DFT results

With r²SCAN, we obtain for substitutional K on the Ga site (K(Ga)) in luzonite Ga0.75Al0.25As (ordered alloy) (remark: this charge state isn't settled) a Bader charge on K for defect charge state q = +1 of 0.75 e.
Calculations on substitutional K on the Zr site (K(Zr)) in ordered Hf0.5Zr0.5O2 (P2_1) (ordered alloy) with r²SCAN (remark: this charge state isn't settled) yield a Bader charge on K for defect charge state q = +3 of 0.82 e.